| compound | case | method | remark | result |
|---|---|---|---|---|
| aqueous cleavage of the Si-H bond of SiH-H on an edge of a ten-atom cage cut from silicon and capped with H, as on a (100) face (a cluster model of silicon) by OH⁻ with N(CH3)4⁺ | explicit solvation by 3 extra waters, 1 molar etchant in preassociated form, associative channel | r2SCAN-D4/SMD//B3LYP-D4 | this method missed its lab check; the change with temperature is unreliable; B3LYP-D4 and ωB97M-V disagree, so the saddle may be misplaced | log₁₀(k<sub>TST</sub>/s⁻¹) per bond (80 °C, [preassociated etchant] = 1 M) 3.1 |
| cubic zinc monosulfide | Al<sub>Zn</sub>–Na<sub>Zn</sub> pair, charge 0, atom: S with 1 Al at 2.22 Å, 2 Zn at 2.34 Å and 1 Na at 2.58 Å, 2.2 Å from the defect | HSE06 ΔSCF on r2SCAN geometries | such values missed their lab check, which had only other elements | S 2p BE shift vs. pristine crystal -0.05 eV |